First-principles data

Q: What does GGA-PBEsol give for NaLiZrF6 [P312, #149]?
A: The enthalpy of formation is -3.4 eV per atom.

Task: estimate the GGA-PBEsol result for Re3Sn [Pm-3n, #223].
Answer: enthalpy of formation 0.7 eV per atom

Task: estimate the AM05 result for Pb2In2O5 [P4/mmm].
Answer: enthalpy of formation -1.1 eV per atom

Task: estimate the rVV10 result for TaN2F4 [P-1, #2] (remark: doubtful: the cell's symmetry or starting geometry may have kept it from a lower structure).
Answer: enthalpy of formation -2.1 eV per atom

Task: estimate the r²SCAN+SOC result for SiSeS [P2/m] (remark: doubtful: it includes the strain energy of another functional's geometry).
Answer: enthalpy of formation -0.5 eV per atom

Q: What does GGA-PBEsol give for PbCd4Te4Se [Imm2, #44]?
A: The enthalpy of formation is -0.3 eV per atom.

Task: estimate the rev-vdW-DF2 result for Au3Sn [Pmmn, #59] (remark: doubtful: it includes the strain energy of another functional's geometry).
Answer: enthalpy of formation -0.1 eV per atom

Task: estimate the r²SCAN-L result for AlB3N3P [R3m, #160].
Answer: enthalpy of formation -0.7 eV per atom

Task: estimate the r²SCAN+D3(BJ) result for SnPtS4 [P3m1] (1 + 1 superlattice).
Answer: enthalpy of formation -0.5 eV per atom

Q: What does DFT-LDA give for NbRu4Al3 [Pmmm]?
A: The enthalpy of formation is -0.6 eV per atom.

Q: What does PET-MAD-S 1.6 (machine-learned potential) give for Cu2InScSe3S [P1]?
A: The enthalpy of formation is -0.9 eV per atom.

Task: estimate the DFT-LDA result for AlIn3Ge2S2 [C2] (remark: doubtful: it includes the strain energy of another functional's geometry).
Answer: enthalpy of formation -0.3 eV per atom

Q: What does optB88-vdW give for RbKS [Pnma, #62] (remark: doubtful: it includes the strain energy of another functional's geometry)?
A: The enthalpy of formation is -1.3 eV per atom.

Q: What does RPA@r²SCAN give for AlSiS [R-3m] (remark: doubtful: it includes the strain energy of another functional's geometry)?
A: The enthalpy of formation is -0.8 eV per atom.

Task: estimate the r²SCAN+SOC result for WPt2Cu [P4/mmm].
Answer: enthalpy of formation -0.2 eV per atom

Q: What does HSE06 hybrid DFT give for YAgSn [F-43m]?
A: The enthalpy of formation is -0.6 eV per atom.

Q: What does OFR2 give for VFeBi [P6_3/mmc, #194] (remark: doubtful)?
A: The enthalpy of formation is 0.5 eV per atom.

Q: What does HSE06 hybrid DFT give for Zn2WO4 [C2/c]?
A: The enthalpy of formation is -1.6 eV per atom.

Task: estimate the PBEsol+D3 result for In3GaSe2S2 [R3m, #160].
Answer: enthalpy of formation -0.6 eV per atom

Task: estimate the r²SCAN+D3(BJ)-ATM result for Ca2ScO3Cl [P4/nmm, #129].
Answer: enthalpy of formation -3.3 eV per atom

Task: estimate the r2SCAN meta-GGA result for HfRh2Pt [P4/mmm, #123].
Answer: enthalpy of formation -1.0 eV per atom

Task: estimate the GGA-PBEsol result for MgCu2SiO3Se [Cm].
Answer: enthalpy of formation -1.4 eV per atom

Q: What does r²SCAN-L give for CaAgSb [F-43m, #216]?
A: The enthalpy of formation is -0.7 eV per atom.

Q: What does MACE-MPA-0 (machine-learned potential) give for TiTa4 [R-3m, #166]?
A: The enthalpy of formation is 0.0 eV per atom.

Task: estimate the OFR2 result for Y2Au2SO3 [Pm, #6] (remark: doubtful: it includes the strain energy of another functional's geometry).
Answer: enthalpy of formation -2.0 eV per atom

Q: What does SevenNet-0 (machine-learned potential) give for InBiO4 [Cmcm, #63]?
A: The enthalpy of formation is -1.0 eV per atom.

Q: What does r²SCAN+rVV10 give for H2ScBr5 [P1, #1] (remark: doubtful: it includes the strain energy of another functional's geometry)?
A: The enthalpy of formation is -1.2 eV per atom.

Q: What does WC give for Sc2InYN4 [P2/m, #10] (remark: doubtful: it includes the strain energy of another functional's geometry)?
A: The enthalpy of formation is -1.7 eV per atom.

Task: estimate the RPA@r²SCAN result for MoZnAl2 [I-4m2, #119].
Answer: enthalpy of formation -0.3 eV per atom

Task: estimate the TM result for HgSbOSe [C2, #5].
Answer: enthalpy of formation -0.7 eV per atom

Q: What does SOGGA give for ScAg5Si [P4/mmm, #123]?
A: The enthalpy of formation is 0.0 eV per atom.

Q: What does r2SCAN meta-GGA give for Na2CdSnS3Se [Cm]?
A: The enthalpy of formation is -0.9 eV per atom.